With DFT-HSE06, we obtain for vanadium incorporated on the Si sublattice in 4H-SiC (P6_3mc, no. 186) (4H polytype, charge -1, spin 1, on the quasi-cubic site of Si, about C3v symmetry, nucleus: Si with 4 C at 1.88 to 1.90 Å, 4.39 Å from the atom with the most spin, mean of 3 alike) (remark: the isotropic part lacks core polarization) an isotropic hyperfine interaction with the ²⁹Si nucleus of -0.73 MHz and an axial component b of the ²⁹Si hyperfine tensor (A∥ = a + 2b) of -0.18 MHz.
Calculations on the Bi-Zn pair (Bi_Si–Zn_Si) in Si (charge 0, spin 1/2, about Cs symmetry, nucleus: Si with 1 Zn at 2.33 Å and 3 Si at 2.33 to 2.35 Å, 4.03 Å from the atom with the most spin, mean of 2 alike) with PBEsol on HSE06 geometries (remark: probably depends on the cell's size; rough, as it's sensitive to the k-mesh; the isotropic part lacks core polarization) yield an isotropic hyperfine interaction with the ²⁹Si nucleus of -5.86 MHz and an axial component b of the ²⁹Si hyperfine tensor (A∥ = a + 2b) of -4.18 MHz.